Simulation summary

Task: estimate the r2SCAN result for Re at the coincidence interface of Mo(001) with TiN(001) (most stable site, one solute atom per 0.79 nm², matched at 8:9 surface cells, rotated by 45°, TiN strained by -0.7% and -0.7%) (remark: an idealized interface, with no sites tried inside the TiN).
Answer: shortest Re-Ti distance from the solute 2.48 Å, shortest Re-Mo distance from the solute 2.61 Å, Bader charge of the Re solute -0.98 e and Voronoi volume of the Re solute 14.9 Å³